{"compound": "PbZnTe2", "space_group": "R3m, rhombohedral", "system": "(0001)-plane biaxial strain: -2%", "method": "SG4", "hole effective mass (harmonic mean over directions) [mₑ]": 0.393}
{"compound": "Al5Sb3Te3", "space_group": "Pmm2, orthorhombic", "method": "WC", "hole effective mass (harmonic mean over directions) [mₑ]": 0.670}
{"compound": "Cs2AuH5", "space_group": "I4mm, tetragonal", "system": "(001) biaxial strain, ε∥ = -3%, ε⊥ = 0", "method": "optB88-vdW", "hole effective mass (harmonic mean over directions) [mₑ]": 1.021, "strain energy [meV per atom]": 4.176, "average in-plane stress (tensile positive) [GPa]": -1.073}
{"compound": "ordered Ba0.5Sr0.5In2O4", "space_group": "P-31m, trigonal", "method": "SG4", "hole effective mass (harmonic mean over directions) [mₑ]": 3.067}
{"compound": "RbK2Cu3P2", "space_group": "R-3m, rhombohedral", "system": "+2.25% strain along the [11-20] axis, no transverse cell relaxation", "method": "HSE06", "remark": "doubtful", "hole effective mass (harmonic mean over directions) [mₑ]": 0.894}
{"compound": "C22H12N2O2S", "space_group": "P-1", "system": "at 1 GPa", "method": "HSE06+D3(BJ)", "remark": "doubtful", "hole effective mass (harmonic mean over directions) [mₑ]": 5.512}
{"compound": "PtSeBr", "space_group": "C2/m, monoclinic", "method": "r2SCAN", "remark": "doubtful", "hole effective mass (harmonic mean over directions) [mₑ]": 1.562}
{"compound": "vacancy-ordered double perovskite cesium tellurium bromide", "space_group": "Fm-3m, cubic", "method": "PBEsol", "hole effective mass (harmonic mean over directions) [mₑ]": 1.509}
{"compound": "Be2HgZn2Se5", "space_group": "R3m, rhombohedral", "system": "-1.5% uniaxial strain parallel to [11-20]", "method": "PBEsol", "hole effective mass (harmonic mean over directions) [mₑ]": 0.340, "strain energy [meV per atom]": 1.187, "uniaxial stress (+ tensile, − compressive) [GPa]": -1.149}
{"compound": "CaVAsO6", "space_group": "P312, trigonal", "method": "PBEsol", "hole effective mass (harmonic mean over directions) [mₑ]": 3.061}
{"compound": "MgCd2Zn3Te6", "space_group": "Cm, monoclinic", "system": "(010) biaxial strain, ε∥ = -2.25%, ε⊥ = 0", "method": "PBEsol", "hole effective mass (harmonic mean over directions) [mₑ]": 0.225, "strain energy [meV per atom]": 11.07, "average in-plane stress (tensile positive) [GPa]": -2.538}
{"compound": "CaBi2SnO6", "space_group": "R3, rhombohedral", "method": "LDA", "remark": "doubtful", "hole effective mass (harmonic mean over directions) [mₑ]": 8.422}